Simulation summary

HSE06-D3(BJ)//r2SCAN+rVV10 with a CCSD(T) cluster correction predicts that the etch step (*O)3SiH + HF(g) + NH3(g) → (*O)2SiHF + *OH + NH3(g) (HF breaking the Si-O back bond, with NH3 as the proton's relay) on α-cristobalite SiO2(101) with 4.9 Si-H per nm² (1.63 nm² cell) (remark: not checked against measurements) has a co-adsorption energy of both molecules before reaction (negative if bound) of -0.80 eV, a reaction energy (from the separated reactants to the separated products) of 0.15 eV and a reaction energy (from the separated reactants to the adsorbed products, before desorption) of -0.39 eV.